Calculated properties

| formula | space group | case | experiment | method | remark | result |
|---|---|---|---|---|---|---|
| ordered Sn0.3125Ge0.0625Si0.625 | P2 | +1% biaxial strain in the (100) plane | - | GFN1-xTB (tight binding) | - | mean atomic volume 25 Å³ per atom |
| NiPd | R-3m | - | - | r2SCAN meta-GGA | - | magnetic moment 0.6 μB/atom |
| ordered Ge0.75Si0.25O2 | C2/m | - | - | HSE06 hybrid DFT | - | calculated min. direct gap 4.122 eV |
| CdZnSeTe | R3m | - | - | MACE-MPA-0 (machine-learned potential) | - | ΔE_f -0.5 eV atom⁻¹ |
| ordered Hf0.5Zr0.5O2 | Cmmm | +2% uniaxial strain along [001] | Hf0.5Zr0.5O2 (alloy, mixed orthorhombic/tetragonal): static permittivity = 61 (298 K, 10 nm ALD film, oxygen-deficient (0.1 s ozone dose), 1 kHz, zero bias, small-signal capacitance) | GGA-PBE | - | static dielectric constant 38 |
| Sn2SiGeO8 | Immm | +2% biaxial strain in the (001) plane | - | GGA-PBEsol | - | calculated energy band gap 0.3 eV |
| CSiO4 | F-43m | - | - | GGA-PBE | - | G_H 70.03 GPa; Young's modulus (Voigt–Reuss–Hill average) 185.7 GPa; C11 234.0 GPa; C12 150.1 GPa; C44 98.72 GPa |
| boron nitride | P-6m2 | +2% biaxial strain in the (0001) plane | - | r2SCAN+rVV10 | - | E_strain 23.23 meV atom⁻¹; average in-plane stress (tensile positive) 20.73 GPa |
| SnZnO2 | P3m1 | - | - | MACE-MPA-0 (machine-learned potential) | doubtful: it relaxed to a cell whose proportions differ from the given one's by over 8% | ΔE_f -1.3 eV atom⁻¹ |
| Pb5S2Se2Te | I4mm | I4mm order with 60% unlike pairs | - | PBE0 | - | calculated energy band gap 1.3 eV |
| IrCuAl4 | I422 | - | - | GGA-PBE | - | density of states N(E) averaged over approximately E_F ± 0.2 eV 0.385 states/eV per atom; isotropically averaged Drude plasma energy 5.685 eV; Drude ħω_p (ab-plane component) 6.059 eV; ω_p ∥ c 4.851 eV; orientation-averaged ρλ product 11.28 10⁻¹⁶ Ω m²; basal-plane ρλ 9.900 10⁻¹⁶ Ω m² |
| ordered Ge1.5Si1.5N4 | C2 | - | - | r2SCAN+rVV10 | doubtful | hole conductivity effective mass (directional harmonic mean) 1.361 m_0 |